(101) surface of α-cristobalite SiO2 with 4.9 Q³ silanols/nm², band of the symmetric Si-Cl stretch of Cl bonded to Si (mixed with the skeletal bend at Si bonded to C, two Cl and O; one mode per cell) at the reacting site after the step O-H* + Si(nPr)Cl3 → O-Si(nPr)Cl2* + HCl, 1.6 nm² cell
functional: GGA-PBEsol
remark: not checked against measurements; the product may have lower forms; less sure, as it couples to atoms that were held
infrared band strength per cell for out-of-plane polarisation: 15 km/mol